Simulation summary

[HSE06 (relaxed in HSE06)] interstitial H in amorphous InGaZnO4 (cooled at 270 K/ps), 168-atom sample no. 8 (remark: a learned potential made the glass; not checked against measurements; the RPA puts such levels lower in energy): charge transition level ε(+1/-1) below the CBM using the lowest-energy site of each charge state (-1 state restricted to the hydride) = -0.80 eV, depth of the thermodynamic transition level ε(+1/-1) below the CBM, using the most stable site for each charge = -0.24 eV